Computed values

[DFT-r2SCAN] NiAl (Pm-3m, cubic), V_Al–S complex, S adjacent to 8 Ni and 6 Al (remark: not checked against measurements; the lone vacancy reconstructs, with one Ni atom moved from its own site to a site of Al): binding energy of interstitial S to the vacancy (positive if they attract, without zero-point energy) = 3.79 eV, binding energy of interstitial S to the vacancy (positive if they attract, with zero-point energy) = 3.85 eV
[PBEsol at r²SCAN's lattice] ordered Hf0.5Zr0.5O2 (Pc, monoclinic), defect pair of N replacing O and C replacing O (N_O–C_O), polar orthorhombic phase, Hf and Zr in alternate (001) planes, charge +1, at a 4-fold site of O, C1 symmetry, local vibrational mode: the only one, mainly a stretch of N-C (remark: its lab check passed, but had no case like this): harmonic wavenumber = 1372 cm-1
[LAK on r²SCAN geometries] amorphous In-Ga oxide (In:Ga = 2:1), O atom (bonded to 2 In and 1 Ga; 2.86 Å from the defect) at interstitial H (charge +1; as a hydroxyl; nearest metals Ga at 2.5 Å, Ga at 2.6 Å, In at 2.7 Å, In at 2.8 Å and In at 2.9 Å) (remark: such values missed their lab check; a learned potential made the glass): quadrupole coupling C_Q of ¹⁷O = 4.91 MHz
[HSE06 on r²SCAN geometries] a-InGaZnO4 obtained at a quenching rate of 3 K ps⁻¹, O atom (bonded to 1 In, 1 Ga and 1 Zn; 3.46 Å from the defect) at interstitial H (charge +1; as a hydroxyl; nearest metals Zn at 2.3 Å, In at 2.7 Å, In at 2.7 Å, In at 2.8 Å and Zn at 3.0 Å) (remark: such values missed their lab check; a learned potential made the glass): quadrupole coupling C_Q of ¹⁷O = 4.56 MHz
[PBE0-D3(BJ)//ωB97X-D3(BJ)] removal of one chlorine atom from an isolated CoClBr molecule to leave CoBr (remark: not checked against measurements): bond dissociation energy at 0 K = 4.19 eV
[PBE0-D3(BJ)] gaseous ReBr5: shortest Re-Br distance (centre to ligand) = 2.350 Å, longest Re-Br distance (centre to ligand) = 2.449 Å, intrinsic atomic orbital charge on the central Re = 1.00 e, Bader charge on the central Re = 1.59 e
[DFT (LDA)] AlN in the flat-layer P6_3/mmc-type hexagonal structure (planarity imposed), with Zn on 25% and Ti on 25% of cation sites, stress-free, Al24Zn12Ti12N48 SQS supercell, one configuration (remark: not checked against measurements): energy relative to the wurtzite phase = 78.3 meV per formula unit
[DFT-r2SCAN] interfacial C at coincident Cu(111)/w-AlN(000-1) (N-terminated), most stable solute position, Γ = 1/0.72 atoms/nm², 13:9 interface supercell, twisted by 13.9°, AlN lattice strained -2.2% and -2.2% (remark: an idealized interface, with no sites tried inside the AlN): shortest C-Cu distance from the solute = 1.90 Å, Bader charge of the C solute = -0.93 e, Voronoi volume of the C solute = 7.8 Å³
[DFT (LDA)] Hf0.5Zr0.5O2, polar orthorhombic Pca21 structure, O sublattice 3.12% vacant with no charge compensation, zero stress, single Hf16Zr16O62 SQS, single domain, axis 1 ∥ long axis, axis 3 ∥ P (fluorite reference) (remark: not checked against measurements): elastic constant C11 = 406 GPa, elastic constant C22 = 387 GPa, elastic constant C33 = 343 GPa, elastic constant C23 = 128 GPa, elastic constant C13 = 129 GPa, elastic constant C12 = 170 GPa
[r²SCAN+rVV10] α-PbO2-type TiO2 with 1 Al and 1 P both substituting for Ti per 16 formula units, most stable of the configurations tested, unstressed, P1 space group (remark: not checked against measurements; the α-PbO2-type cell's phonons weren't tested): mean bond length of Ti = 1.937 Å, effective coordination number of Ti = 5.5, mean bond length of P = 1.725 Å, effective coordination number of P = 5.8, mean bond length of Al = 1.901 Å, effective coordination number of Al = 5.9
[r²SCAN+rVV10//rev-vdW-DF2] CH3C(CH3)NH adsorbed on Co/Si-terminated CoSi(100) (remark: the same calculation in rev-vdW-DF2 missed its lab check on binding energies; the slab's lower magnetic state isn't used): harmonic free energy of adsorption at 10 Pa (200 °C) = -0.52 eV, harmonic free energy of adsorption at 10 Pa (300 °C) = -0.23 eV, harmonic free energy of adsorption at 10 Pa (400 °C) = 0.06 eV
[transition-state theory on rev-vdW-DF2//r²SCAN+rVV10] clean W(110) surface, HfI4 adsorbed on a full inhibitor layer of butanal (bound by butanal → C4H7O* + ½ H2; 4.0 per nm²), less one molecule per cell,, surface cell area 1.48 nm² (remark: not checked against measurements; with estimated vibrations): Arrhenius activation energy of molecular desorption (250 °C) = 1.52 eV, log10 of the rate constant of molecular desorption in s⁻¹ (150 °C) = 0.6, log10 of the rate constant of molecular desorption in s⁻¹ (250 °C) = 4.1, log10 of the rate constant of molecular desorption in s⁻¹ (350 °C) = 6.5
[r²SCAN+rVV10] amorphous HfSiO4, reaction Hf-O + HCl → Hf-Cl + H-O of one molecule with one Hf-O bond, at one 2.16 Å bond picked as typical, with the attacked Hf bonded to 7 O, and the leaving O to 1 Si and 2 Hf at angles of 91° and 137° to the bond (remark: this method missed its lab check on reaction energies; a learned potential made the glass; the search is unsure in glasses with a metal; the attacked bond doesn't fully break): reaction energy (from the free gas and the empty glass, negative if favourable) = 0.35 eV
[ωB97M-V//ωB97X-D3(BJ)] gas-phase dissociative ionization e⁻ + PtMe3(OH) → PtMe2(OH) + CH3⁺ + 2 e⁻ (remark: not checked against measurements): thermochemical threshold energy at 0 K = 11.81 eV
[DFT-PBEsol] 4H-SiC (P63mc), Ag migration by the interstitial mechanism, path: the lowest for long-range travel within one plane, charge +1 (remark: a rival form or path lies close; not checked against measurements): lowest principal value of the saddle's elastic dipole less the ground state's orientation average (positive if it expands the crystal) = -3.7 eV, middle principal value of the saddle's elastic dipole less the ground state's orientation average (positive if it expands the crystal) = -0.5 eV, highest principal value of the saddle's elastic dipole less the ground state's orientation average (positive if it expands the crystal) = 10.6 eV
[r²SCAN-D4//ωB97X-D3(BJ)] gas-phase adduct of Al(C2H5)3 with HCOOH preceding protonolysis to Al(C2H5)2(HCOO) and C2H6, singlet state (remark: not checked against measurements): enthalpy at 298 K relative to the separated reactants = -88.3 kJ/mol
[ωB97M-V/SMD//B3LYP-D4] Si-Si bond cleavage in SiH2(OH)-SiH(SiH3)2 (a cluster model of silicon) by F⁻ in aqueous solution, 3 additional explicit water molecules, 1 M etchant, associative mechanism (remark: this method missed its lab check; the change with temperature is unreliable): Gibbs energy barrier at 80 °C (largest rise from the reactants or any minimum reached first) = 47.1 kJ/mol, log10 of the Eyring rate per bond in s⁻¹ (80 °C, 1 mol/L of etchant) = 5.9
[r²SCAN on r²SCAN+rVV10 geometries] amorphous CaMgSi2O6, reaction Si-O + H2O → Si-OH + H-O of one molecule with one Si-O bond, at one 1.59 Å bond picked as typical, with the attacked Si bonded to 4 O, and the leaving O to 1 Si and 2 Ca at angles of 129° and 130° to the bond (remark: barely checked against measurements; a learned potential made the glass; other bonds change too; probably about 0.2 eV too low, to judge by coupled cluster on molecules; the search is unsure in glasses with a metal; the highest of 2 saddles; the attacked bond doesn't fully break; a higher saddle may lie on the way): transition-state energy (relative to the free gas and the empty glass) = 1.10 eV
[DFT-HSE06] tetragonal (P42/nmc) Hf0.5Zr0.5O2 with W on 6.25% of the cation sites and compensating vacancies on 3.12% of the cation sites, stress-free, one quasi-random Zr15Hf14W2O64 cell (remark: not checked against measurements; the tetragonal cell is distorted, and is tetragonal only on average): shortest edge of the pseudocubic cell = 5.077 Å, middle edge of the pseudocubic cell = 5.084 Å, longest edge of the pseudocubic cell = 5.228 Å
[ωB97M-V//ωB97X-D3(BJ)] gaseous ReOBr, name: bromooxorhenium: change in the cation's energy on relaxing from the neutral's geometry = -0.04 eV, change in the anion's energy on relaxing from the neutral's geometry = -0.25 eV
[r²SCAN+rVV10] Si(001)-(2×1) with SB steps having rebonded edges and H passivation away from the reaction site, reaction BH3(g) → BH2* + H* (dissociative adsorption) at two neighbouring rebonded atoms at a step's foot (bare Si and bare Si), 4.73 nm² supercell (remark: not checked against measurements): reaction energy (from the separated reactants to the product) = -2.42 eV
[HSE06-D3(BJ)//r²SCAN+rVV10] amorphous SiO2 with 4.1 OH per 100 Å² of surface, reaction OH* + Si(OH)(OtBu)3 → C12H27O4Si* + H2O (Si(OH)(OtBu)3 = tris(tert-butoxy)(hydroxy)silane), surface cell area 1.45 nm² (remark: not checked against measurements; one patch of a glass that a learned potential made; the slab has a lower form): reaction energy (from the separated reactants to the adsorbed products) = -1.63 eV, reaction energy (from the separated reactants to the separated products) = -0.97 eV, reaction energy (from the separated reactants to the separated products, with the surface annealed) = -1.05 eV, desorption energy of the gaseous product = 0.66 eV
[LAK ΔSCF on r²SCAN geometries] a-InGaZnO (In:Ga:Zn = 4:1:1), O atom (neighbours In at 2.16 Å (which has 6 O), In at 2.17 Å (6 O), In at 2.25 Å (5 O), In at 2.45 Å (6 O)), sample 3, generated by quenching, no defect introduced (remark: not checked against measurements; a learned potential made the glass): core-level O 1s binding-energy shift (relative to its element's mean in the defect-free film) = -0.17 eV
[PBEsol on r²SCAN geometries] Ti2AlC (P63/mmc, hexagonal), Ru replacing C (Ru_C) (remark: not checked against measurements): solution energy (against bulk Ru and diamond) = 5.71 eV